[binary-encounter-Bethe (BEB) theory on Hartree-Fock orbitals with an ωB97M-V threshold] gaseous ZnCl(NH2), name: amidochlorozinc (remark: not checked against measurements): electron-impact total ionization cross section (TICS) at 70 eV = 8.39 Å², electron-impact total ionization cross section (TICS) at 100 eV = 8.28 Å², electron-impact total ionization cross section (TICS) at 200 eV = 6.86 Å², electron-impact total ionization cross section (TICS) at 500 eV = 4.30 Å², electron-impact total ionization cross section (TICS) at 1000 eV = 2.72 Å²
[r²SCAN on r²SCAN+rVV10 geometries] OH-terminated m-HfO₂(-111) (terminal OH: 2.3 nm⁻², bridging OH: 2.3 nm⁻²), surface O atom (bonded to H and 3 Hf; 1.1 Å below the adsorbate-free surface's top heavy atom) beside intact adsorbed acetylacetone (enol), adsorbate coverage of 0.76 per nm² (remark: at best metastable, as a reacted form is lower; a bond of the surface opens): net Bader charge of the oxygen atom in the ground state = -1.36 e, q_Bader(O) with the core hole (hole charge included) = -1.02 e
[rev-vdW-DF2 with HSE06 band edges] indium arsenide (InAs), point defect F_As, atoms exchanged with reservoirs of the pure elements (remark: not checked against measurements): E_form (EF at midgap) = -1.89 eV, ground-state defect charge for EF − EV = Eg/2 = 0.00 e
[GGA-PBEsol] molybdenum selenide (Mo₃Se₄) (R-3, #148), DFT-r2SCAN optimised crystal structure: Fermi velocity averaged over the Fermi surface = 1.48 ×10⁵ m/s
[rev-vdW-DF2] reaction NH₃* + O* → NH₂* + OH* on Si-terminated C54-TiSi₂(111) (remark: not checked against measurements): ΔEr (each adsorbed species calculated separately) = 0.18 eV
[HSE06 on r²SCAN geometries] R3m-phase InGaZnO₄ doped on the Zn site at W/(W + Zn) = 11.1 at.% (1.4×10²¹ W atoms/cm³), Ga/Zn layer-ordered crystal, periodic neutral dopants on Cs sites, pristine r2SCAN cell, no SOC (remark: this method missed its lab check): calculated change in Eg with doping (host-like valence edge to host-like conduction edge) = -0.128 eV
[r²SCAN-D4//ωB97X-D3(BJ)] reaction SiH₂I(g) + e⁻ → SiHI(g) + H⁻(g) (remark: not checked against measurements): thermodynamic energy threshold E_thr at 0 K = 2.04 eV
[GGA-PBEsol] hydroxylated α-Al₂O₃(0001) slab bearing 15.3 bridging OH per square nanometer of surface, band of the O-H stretch of hydrogen-bonded OH bonded to two Al (2 modes per cell) at the reacting site before the step O-H* + MoCl5 → O-MoCl4* + HCl, cell area 1.4 nm² (remark: not checked against measurements; rough, from few k-points): IR band intensity per simulation cell (sum over both field directions parallel to the surface) = 1400 km/mol
[PBEsol ΔSCF on HSE06 geometries] (110) silicon with HfO₂ over an interlayer of SiO₂, Si atom (bonded to 4 O at 1.61 to 1.64 Å; 1.0 Å into the amorphous SiO2 from the SiO2/HfO2 interface nearest the channel's lower face) in a stack (remark: atoms' shifts narrowly missed their lab check; one small model of the interface; the frozen core made Si's shifts 12% too large in test molecules; includes this model's interface dipole): Si 2p chemical shift from the average binding energy in the bulk-like region of the elemental Si = 2.91 eV, initial-state Si 2p core-level shift with respect to the average line position in the Si interior = 0.83 eV, final-state screening component of the Si 2p XPS shift from the mean line in the bulk-like region of the Si = 2.08 eV
[r²SCAN with HSE06 band edges] aluminum nitride (AlN), point defect C_N, atoms exchanged with reservoirs of the pure elements (remark: not checked against measurements): E_form (EF at midgap) = 4.16 eV, ground-state defect charge for EF − EV = Eg/2 = -1 e
[HISS] nitrogen substituting for oxygen in amorphous indium gallium oxide with In:Ga = 1:1, on a host O site, original nearest neighbours Ga (1.82 Å), Ga (2.01 Å), In (2.16 Å) and In (2.20 Å) (remark: a learned potential made the glass; not checked against measurements, and a related check on crystals missed; one site in one model; includes a lasting rearrangement of the glass): reaction energy ΔE for V_O (charge 0) + ½N₂ → filled site (charge -1) with EF at the conduction band minimum (negative if favourable) = 0.18 eV, reaction energy ΔE for V_O (charge +2) + ½N₂ → filled site (charge -1) with EF at the conduction band minimum (negative if favourable) = 0.12 eV
[HSE06 on r²SCAN geometries] amorphous indium-gallium oxide (1:2 In:Ga), O atom (bonded to 2 In and 2 Ga; 2.43 Å from the defect) at an O vacancy (charge +2; the missing O was bonded to 1 In and 2 Ga; nearest metals In at 1.9 Å, Ga at 2.0 Å, Ga at 2.1 Å, In at 3.3 Å and In at 3.4 Å) (remark: such values missed their lab check; a learned potential made the glass; includes a lasting rearrangement of the glass): NQCC C_Q for ¹⁷O = -1.38 MHz
[rev-vdW-DF2//r²SCAN+rVV10] clean Si₀.₇₅Ge₀.₂₅(001)-(2×1) at the in-plane lattice constant of Si (−1.0% strain), reaction PH3(g) → PH2* + H* (dissociative adsorption) at the two atoms of one dimer (bare Si and bare Si), 2.36 nm² surface cell (remark: not checked against measurements; one random arrangement of the alloy): energy of adsorption before reaction, with negative values for bound states = -1.22 eV, product energy referenced to the separated reactants = -2.06 eV
[HISS] Si DB with Si_2O backbonding near the SiO₂/Si(001) interface, 1.2 Å into the Si from interface 1, total charge 0, reaction: Si• + NH3 → Si-NH2 + H (remark: one path at one site in one model; the released atom ends up bonded, not free; an end point may not be fully relaxed; more than one step, with one saddle converged; not checked against measurements): transition-state energy relative to the isolated neutral dangling bond and gas-phase NH₃ = 0.46 eV
[r2SCAN meta-GGA] orthorhombic Pca2₁ Hf₀.₅Zr₀.₅O₂, single-domain (011) epitaxial film at +1% in-plane biaxial strain, single Hf₁₆Zr₁₆O₆₄ SQS, 1 ∥ long axis, 3 ∥ polarization defined relative to the fluorite phase (remark: not checked against measurements): elastic constant C44 = 90 GPa, elastic constant C55 = 79 GPa, elastic constant C66 = 122 GPa
[B2GP-PLYP-D3(BJ)//ωB97X-D3(BJ)] gas-phase dissociative electron attachment e⁻ + GaMe2(OSiH3) → GaMe2⁻ + SiH3O (remark: not checked against measurements): thermodynamic energy threshold E_thr at 0 K = 4.09 eV
[r2SCAN meta-GGA] Ir (Fm-3m), in compression along [110], other stresses relaxed: small-strain Young's modulus = 614 GPa
[r²SCAN-D4//PBE0-D3(BJ)] gas-phase reaction SiI4 + HF → SiFI3 + HI (remark: not checked against measurements; the barrier from the reactants' complex may be much higher): enthalpy of activation, ΔH‡, at T = 298 K for a single step, with separated reactants as the zero of enthalpy = 108.9 kJ mol⁻¹
[LAK on r²SCAN geometries] amorphous gallium-zinc oxide (1:5 Ga:Zn), Zn atom (bonded to 4 O; 3.53 Å from the defect) at interstitial H (charge -1; as H on metal; nearest metals Zn at 1.6 Å, Zn at 2.7 Å, Zn at 2.8 Å, Zn at 3.0 Å and Zn at 3.2 Å) (remark: such values missed their lab check; a learned potential made the glass; usually not the lowest form at this charge; includes a lasting rearrangement of the glass): ⁶⁷Zn NQCC (C_Q) = 17.6 MHz
[r²SCAN-D4//PBE0-D3(BJ)] gas-phase reaction [In(NCO)3]2 → 2 In(NCO)3 (remark: not checked against measurements): heat of dissociation at 298 K = 173.6 kJ mol⁻¹
[r²SCAN on r²SCAN+rVV10 geometries] Si₂₈B₆P₄O₇₅ glass (a borophosphosilicate with Si, B and P in the atomic proportions 14:3:2), reaction Si-O + HF → Si-F + H-O of one molecule with one Si-O bond, one bond chosen as representative, 1.61 Å long, coordination 4 O at the attacked Si and 2 Si at the leaving O, angle at that O 150° (remark: not checked against measurements; the glass is a bond-switching model): energy of the unreacted molecule adjacent to the bond vs. the isolated molecule and guest-free glass = -0.31 eV
[DD-PBE0 on HSE06 geometries] α-quartz SiO₂, point defect Auᵢ, charge +2, spin 1/2, about C2 symmetry, nucleus: Si with 4 O at 1.59 to 1.66 Å, 3.33 Å from the atom with the most spin, mean of 2 alike (remark: the isotropic part lacks core polarization): isotropic ²⁹Si hyperfine parameter A_iso = 2.87 MHz, b(²⁹Si) (A∥ = a + 2b) = -0.31 MHz
[transition-state theory with Eckart tunneling on PW6B95-D3(BJ)//ωB97X-D3(BJ)] the gas-phase reaction HN(CH3)2 + SiH(OSiH3)3 → H2 + Si(OSiH3)3(N(CH3)2), second reactant: a molecular model of a hydride; surface modeled: silica (remark: not checked against measurements): base-10 logarithm of the limiting high-pressure rate constant k∞ in cm³ molecule⁻¹ s⁻¹ at 100 °C = -31.0, base-10 logarithm of the limiting high-pressure rate constant k∞ in cm³ molecule⁻¹ s⁻¹ at 200 °C = -27.7, base-10 logarithm of the limiting high-pressure rate constant k∞ in cm³ molecule⁻¹ s⁻¹ at 300 °C = -25.5, base-10 logarithm of the limiting high-pressure rate constant k∞ in cm³ molecule⁻¹ s⁻¹ at 400 °C = -24.0
[r²SCAN with a full core hole] amorphous In-Ga-Zn oxide (In:Ga:Zn = 4:2:3), O atom (neighbours Ga at 1.84 Å (which has 4 O), Ga at 1.86 Å (4 O), Ga at 1.94 Å (5 O)), defect-free, quenched sample 4, 1 eV broadening, energy scale calibrated to ZnO's measured peak (remark: such values missed their lab check; a learned potential made the glass): oxygen K-edge XAS onset (0.25 Mb cross-section threshold) = 532.85 eV, O K-edge absorption centroid position in the 528–548 eV window = 538.95 eV, position of the 1st of 2 absorption peaks at the O K edge = 535.8 eV, O K-edge photoabsorption peak location (no. 2 of 2) = 540.4 eV